compound	system	method	remark	result
C2H4(a) → CH2CH(a) + H(a) on the Si-terminated (111) face of NiSi2	-	harmonic transition-state theory on r2SCAN+rVV10//rev-vdW-DF2	the same calculation in rev-vdW-DF2 missed its lab check on barriers	log10 of the forward rate constant in s⁻¹ (200 °C) -0.7; log10 of the forward rate constant in s⁻¹ (300 °C) 1.7; log10 of the forward rate constant in s⁻¹ (400 °C) 3.3; log10 of the backward rate constant in s⁻¹ (300 °C, per site at unit coverages) 3.0; log10 of the reaction probability per collision from the gas (300 °C) -4.2
hydroxylated (-111) surface of monoclinic HfO2 (2.3 terminal OH/nm², 2.3 bridging OH/nm², 2.3 H2O/nm²)	C atom (in C2H3O2; bonded to 2 O and C) of reacted acetic acid (split into C2H3O2 (on Hf) and H (on O)), coverage 0.76 × 10¹⁴ cm⁻²	r2SCAN ΔSCF on r2SCAN+rVV10 geometries	not checked against measurements; other products may be lower; less sure, as electrons probably drifted into a level that the hole pulls down	core-level C 1s binding-energy shift (relative to C bonded to 2 O and C in gaseous AcOH) -1.72 eV; final-state (screening) part of the C 1s shift (relative to C bonded to 2 O and C in gaseous AcOH) -1.79 eV